Simulation summary

Q: What does HSE06-D3(BJ)//r2SCAN+rVV10 give for the reaction O-[C6H15Si]* + MoCl5 → O-MoCl4* + [C6H15Si]Cl at a full inhibitor layer of butyl(dimethylamino)dimethylsilane (bound by SiMe2(nBu)(NMe2) + H* → SiC6H15* + C2H7N; 2.7 per nm²), less one molecule per cell, on amorphous Al₂O₃ with 7.2 OH/nm² (1.11 nm² cell) (remark: not checked against measurements; from a constrained structure, not a true saddle; one patch of a glass that a learned potential made; the reference layer relaxed to a lower form; the slab has a lower form; the true top may be higher)?
A: The transition-state energy relative to the separated reactants is 0.27 eV and the ETS − EIS, with the adsorbed state as initial state (IS) is 1.58 eV.

Task: estimate the rev-vdW-DF2//r2SCAN+rVV10 result for the reaction Si2H6 → SiH2(SiH3)* + H* (opening one of the surface's Si-O bonds) on dehydrated surface of amorphous SiO₂ bearing strained, exposed Si centers and 1.4 free OH groups per square nanometer (1.45 nm² cell) (remark: r2SCAN+rVV10 missed its lab check on barriers; one patch of a glass that a learned potential made; the slab has a lower form).
Answer: transition-state energy relative to the separated reactants -0.07 eV

Q: What does optB88-vdW//r2SCAN+rVV10 give for the reaction Ta(NMe2)5 → Ta(NMe2)4* + NMe2* (Ta(NMe2)5 = pentakis(dimethylamido)tantalum) at a full inhibitor layer of butanethiol (bound by BuSH → C4H9* + S* + ½ H2; 2.7 per nm²) on clean W(110) surface (1.48 nm² cell) (remark: not checked against measurements; an unconfirmed saddle; the inhibitors move aside, over an unknown barrier)?
A: The transition-state energy relative to the separated reactants is 0.59 eV, the ETS − EIS, with the adsorbed state as initial state (IS) is 1.75 eV and the increase in TS energy caused by the inhibitor, relative to the uninhibited surface, each at its best site is 2.54 eV.

Task: estimate the optB88-vdW//r2SCAN+rVV10 result for the reaction Ru(dmbd)(CO)3 → Ru(dmbd)(CO)2* + CO* (Ru(dmbd)(CO)3 = tricarbonyl(2,3-dimethylbutadiene)ruthenium) at a full inhibitor layer of butanal (bound by butanal → C4H7O* + ½ H2; 3.8 per nm²) on bare Ru(0001) (1.57 nm² cell) (remark: not checked against measurements; an unconfirmed saddle; the inhibitors move aside, over an unknown barrier; the top may be a constrained point on the way into the layer).
Answer: transition-state energy relative to the separated reactants 0.51 eV and ETS − EIS, with the adsorbed state as initial state (IS) 1.26 eV

Task: estimate the optB88-vdW//r2SCAN+rVV10 result for the reaction O-[C3H9Si]* + Hf(NEtMe)4 → O-Hf(NEtMe)3* + [C3H9Si]NEtMe (Hf(NEtMe)4 = tetrakis(ethylmethylamido)hafnium) at a full inhibitor layer of (dimethylamino)trimethylsilane (bound by SiMe3(NMe2) + H* → SiC3H9* + C2H7N; 2.5 per nm²), less one molecule per cell, on amorphous HfO2 with 6.7 OH per nm² (1.19 nm² cell) (remark: not checked against measurements; one patch of a glass that a learned potential made; other bonds change too).
Answer: transition-state energy relative to the separated reactants -0.21 eV, ΔE, separated reactants → adsorbed products -1.79 eV and reaction energy from the separated reactants to the separated products -0.91 eV

Q: What does rev-vdW-DF2//r2SCAN+rVV10 give for the reaction N-H* + TiCl4 → N-TiCl3* + HCl at a full inhibitor layer of acetic acid (bound by AcOH + NH2* → C2H3O2* + NH3; 4.3 per nm²) on amorphous Si3N4 with 4.3 NH2 and 4.3 NH per nm² (1.16 nm² cell) (remark: not checked against measurements; its edge-sharing tetrahedra may be unusually reactive; one patch of a glass that a learned potential made; the slab has a lower form)?
A: The transition-state energy relative to the separated reactants is 0.50 eV, the ETS − EIS, with the adsorbed state as initial state (IS) is 1.29 eV, the ΔE, separated reactants → adsorbed products is 0.11 eV and the reaction energy from the separated reactants to the separated products is 0.21 eV.

Task: estimate the optB88-vdW//r2SCAN+rVV10 result for the reaction HfCl4 → HfCl3* + Cl* at a full inhibitor layer of CF3COOH (bound by CF3COOH → C2O2F3* + ½ H2; 6.1 per nm²) on clean Cu(111) surface (1.48 nm² cell) (remark: not checked against measurements; the inhibitors move aside, over an unknown barrier; the top may be a constrained point on the way into the layer).
Answer: transition-state energy relative to the separated reactants 1.54 eV, ETS − EIS, with the adsorbed state as initial state (IS) 2.03 eV and increase in TS energy caused by the inhibitor, relative to the uninhibited surface, each at its best site 2.25 eV

Q: What does rev-vdW-DF2//r2SCAN+rVV10 give for the reaction [C2H5O]* + Ru(tmm)(CO)3 → [C2H5O]Ru(tmm)(CO)2* + CO (Ru(tmm)(CO)3 = tricarbonyl(trimethylenemethane)ruthenium) at a full inhibitor layer of ethanol (bound by EtOH → C2H5O* + ½ H2; 6.7 per nm²), less one molecule per cell, on clean TiN(100) (1.78 nm² cell) (remark: not checked against measurements; from a constrained structure, not a true saddle)?
A: The transition-state energy relative to the separated reactants is 3.52 eV and the ETS − EIS, with the adsorbed state as initial state (IS) is 4.02 eV.